Calculated properties

Ti2Rh [I4/mmm], r2SCAN structure | HSE06 + Boltzmann transport with a constant mean free path (remark: the same calculation in r2SCAN missed its lab check) | ordinary weak-field Hall coefficient at 295 K (negative if electron-like) (field along a): -1.08 ×10⁻¹⁰ m³/C | ordinary weak-field Hall coefficient at 295 K (negative if electron-like) (field along c): 4.45 ×10⁻¹⁰ m³/C | ordinary weak-field Hall coefficient at 295 K (negative if electron-like) (averaged over directions): 0.766 ×10⁻¹⁰ m³/C
(111)-oriented Si with 100% of its top-layer atoms carrying one OH apiece, etch step (*Si)3Si(OH) + HBr(g) → (*Si)3SiBr + H2O(g) (HBr replacing OH), simulation box with 1.15 nm² in-plane area | r2SCAN+rVV10 | zero-point correction to the reaction energy (from the separated reactants to the separated products): 0.06 eV
gas-phase oxidative addition CoCp(CO) + CH4 → CoH(CH3)Cp(CO) | PBE0-D3(BJ)//ωB97X-D3(BJ) (remark: the same calculation in ωB97M-V missed its lab check on activation energies) | activation enthalpy at 298 K (from separated reactants, singlet path): 86.6 kJ/mol
4H-SiC [No. 186], Co substitutional on Si, 4H polytype, charge -1, spin 2, on the hexagonal site of Si, about Cs symmetry, nucleus: C with 3 Si at 1.84 to 1.86 Å and 1 Co at 1.98 Å, 1.98 Å from the atom with the most spin, mean of 3 alike | r2SCAN on HSE06 geometries (remark: the ground state is unsure) | net spin on the atom (in its Voronoi cell): 0.201 electrons
beta-Si3N4, complex of a C substitutional on Si and a Ge substitutional on Si, charge -2, atom: N with 1 C at 1.48 Å, 1 Si at 1.72 Å and 1 Ge at 1.86 Å, 1.5 Å from the defect | r2SCAN meta-GGA | Bader charge of N (ground state): -1.69 e | change in the Bader charge of N (from the perfect crystal): 0.64 e
SiHI(ads) → SiH(ads) + I(ads) on Si-terminated C54-phase TiSi2(111) | rev-vdW-DF2 | Si-I distance in the transition state (breaking bond): 3.38 Å | magnitude of the transition state's imaginary frequency (rigid slab): 49 cm-1 | net Bader charge on the adsorbate in the transition state: -0.49 e | zero-point correction to the forward barrier: -0.03 eV
TiO2 in the anatase structure with Ti-site substitution of 1 Te per 16 f.u., unstressed P-4m2 structure, a ≤ b in the ideal anatase setting | DFT-LDA (remark: not checked against measurements; functionals give different space groups; includes local shifts around the defects) | ionic polarization from formal charges: 0.0 μC/cm²
amorphous indium gallium zinc oxide (In:Ga:Zn = 2:3:1 in atomic ratio) with interstitial oxygen, site optimized at q = 0 to a peroxide unit, with In neighbors 2.11 and 2.17 Å from one O and 2.12 and 2.12 Å from the other | HISS (remark: a learned potential made the glass; not checked against measurements, and a related check on crystals missed; one site in one model) | transition level below conduction band (0/-2): 1.74 eV | transition level above valence band (0/-2): 1.74 eV
monoclinic ZrO2 [No. 14], H substitutional on O, O_3c site, defect charge +1, scattering by carriers omitted, directional average | r2SCAN + T-matrix and Boltzmann transport (remark: this method missed its lab check on dopants that give free carriers; the defect's scattering is probably a little low; the host's anharmonic force constants fit less well than usual) | threshold defect concentration (lowering the lattice thermal conductivity at 300 K by 10%): 1.8e+20 cm⁻³
CH3CH(CH3)NCHCH3(ads) → CH3CH(CH3)NCCH3(ads) + H(ads) on NiSi(111) with mixed Ni/Si termination | r2SCAN+rVV10//rev-vdW-DF2 (remark: not checked against measurements) | reaction energy (each species adsorbed separately): -0.13 eV
zinc-blende BAs, Zn interstitial, charge state +2, free-carrier scattering neglected, defect concentration 1 × 10²⁰ cm⁻³ | PBEsol (partly with r2SCAN force constants) + T-matrix and Boltzmann transport (remark: the same calculation in r2SCAN missed its lab check on dopants that give free carriers) | lattice thermal conductivity at 300 K (with only the defect's force-constant change, as if it had no mass): 174 W/(m K)
non-crystalline Ga2O3, Ga atom (bonded to 5 O at 1.81 to 2.10 Å), non-defective cell, melt-quench realization 3 | HSE06 on r2SCAN geometries (remark: such values missed their lab check; a learned potential made the glass) | quadrupole coupling C_Q of ⁷¹Ga: -17.8 MHz
dissociation of Rh(CO)4* into Rh(CO)3* and CO* on the Rh(111) surface precovered with CO at 4.0 nm⁻², slab area 1.01 × 10⁻¹⁴ cm² per cell | harmonic transition-state theory on RPBE//rev-vdW-DF2 (remark: a ligand is bound by another atom than usual) | log10 of the forward rate constant in s⁻¹ (200 °C): 13.0 | log10 of the forward rate constant in s⁻¹ (300 °C): 13.1 | log10 of the forward rate constant in s⁻¹ (400 °C): 13.1
OH-terminated amorphous Al2O3 (7.2 OH nm⁻²), MoO2Cl2 adsorbed on a full inhibitor layer of hexamethyldisilazane (bound by SiMe3(NHSiMe3) + H* → SiC3H9* + SiC3H11N; 2.7 per nm²), less one molecule per cell,, 1.11 nm² of surface per supercell | transition-state theory on optB88-vdW//r2SCAN+rVV10 (remark: not checked against measurements; one patch of a glass that a learned potential made; the slab has a lower form; with estimated vibrations) | Arrhenius activation energy of molecular desorption (400 °C): 1.19 eV | log10 of the rate constant of molecular desorption in s⁻¹ (250 °C): 6.3 | log10 of the rate constant of molecular desorption in s⁻¹ (400 °C): 8.9 | log10 of the rate constant of molecular desorption in s⁻¹ (550 °C): 10.5
hydroxylated monoclinic HfO2(-111), with 2.3 terminal OH and 2.3 bridging OH per nm², I atom (bonded to Hf of the surface; accepting an H bond from O) of reacted HI (split into I (on Hf) and H (on O)), coverage 0.76 per nm² | r2SCAN+rVV10 (remark: other products may be lower) | bond length I-Hf (to the surface): 2.94 Å | hydrogen-bond length from H to its acceptor (accepted from O): 2.81 Å | height above the adsorbate-free surface's top heavy atom: 1.3 Å
NH2-covered α-cristobalite SiO2(101) (coverage 4.9 nm⁻²), reaction N-H* + ZrCl4 → N-ZrCl3* + HCl (first ligand exchange), simulation box cross-sectional area: 1.63 nm2 | r2SCAN+rVV10 (remark: not checked against measurements; the surface is metastable, as it has a lower form) | adsorption energy before reaction (negative if bound): -1.71 eV | reaction energy (from the separated reactants to the separated products): -0.30 eV | reaction energy (from the separated reactants to the adsorbed products, before desorption): -0.63 eV | desorption energy of the gaseous product: 0.32 eV
isolated Cl⁰–Ba⁰ atom pair, lowest state identified, atoms colliding head-on, vs. initial relative kinetic energy | scalar-relativistic CCSD(T) (remark: not checked against measurements) | distance of closest approach (at 1 eV): 1.974 Å | distance of closest approach (at 3 eV): 1.896 Å | distance of closest approach (at 10 eV): 1.718 Å | distance of closest approach (at 30 eV): 1.470 Å | distance of closest approach (at 100 eV): 1.158 Å | distance of closest approach (at 300 eV): 0.861 Å
AlN (aluminum nitride) [No. 186], WZ, (10-11)[-12-10] shear loading, other σij = 0 | HSE06 on r2SCAN geometries (remark: the same calculation in r2SCAN missed its lab check) | ideal shear strength (estimated at r2SCAN's peak strain): 22.5 GPa
cerium-doped HfO2, antipolar orthorhombic phase (Pbca), dopant concentration 6.25% of cation sites, film constrained in plane to the (111) net of the polar phase, biaxially strained by +1%, own lowest-energy orientation, alloy modeled by one Hf30Ce2O64 SQS | r2SCAN meta-GGA (remark: not checked against measurements) | shortest edge of the pseudocubic cell: 5.069 Å | middle edge of the pseudocubic cell: 5.106 Å | longest edge of the pseudocubic cell: 5.273 Å
Ta-terminated rock-salt TaN(111) / bcc W(110) junction, bottom-up sequence, lattice matching 5:6 (surface cells), largest strain 1%, in-plane rotation of close-packed rows 19° per successive crystal | PBEsol + Landauer transport (remark: the same calculation in r2SCAN missed its lab check on sharp joins of pure metals; an idealized interface) | specific resistance: 1.67 fΩ m² | mean electron reflection probability (incident from the lower TaN): 76.4 % | mean electron reflection probability (incident from the upper W): 56.3 % | Landauer conductance per area: 0.3974 ×10¹⁵ S/m²
Cu [No. 225], free-standing 1.86 nm thick (111) film, 9-atomic-layer slab, ordered F adsorption on the top side at a coverage of 9 × 10¹⁴ atoms/cm², conduction along [1-21] at 300 K | PBEsol on rescaled r2SCAN geometries (remark: not checked against measurements) | ballistic conductance per width (Fermi level shifted by -0.2 eV): 23.8 G₀/nm | ballistic conductance per width (Fermi level shifted by -0.1 eV): 24.0 G₀/nm | ballistic conductance per width (Fermi level shifted by +0.1 eV): 22.7 G₀/nm | ballistic conductance per width (Fermi level shifted by +0.2 eV): 22.4 G₀/nm
reaction Mo((CH3)3CN)(NH3)* → Mo((CH3)3CN)(NH2)* + H* on Mo/N-terminated β-Mo2N(001) | rev-vdW-DF2 (remark: this method missed its lab check; the program warned about an electronic state) | activation barrier from the adsorbed reactant: 0.27 eV
bare Ru(0001), reaction Hf(NMe2)4 → Hf(NMe2)3* + NMe2* (Hf(NMe2)4 = tetrakis(dimethylamido)hafnium) at a full inhibitor layer of aniline (bound by aniline → C6H6N* + ½ H2; 1.9 per nm²), 1.57 nm² cell, gas at 10 Pa | transition-state theory on r2SCAN+rVV10 (remark: not checked against measurements; from a constrained structure, not a true saddle; with estimated vibrations) | log10 of the prefactor of the reaction from the adsorbed state in s⁻¹ (250 °C): 13.1 | log10 of the rate constant of the reaction from the adsorbed state in s⁻¹ (250 °C): -1.2
an extra Li atom in amorphous Si3N4, charge +1, mean over cells' lowest sites | r2SCAN meta-GGA (remark: this method missed its lab check; a learned potential made the glass; the guest binds to a flaw of the glass in some cells) | distance from Li to its nearest atom: 1.93 Å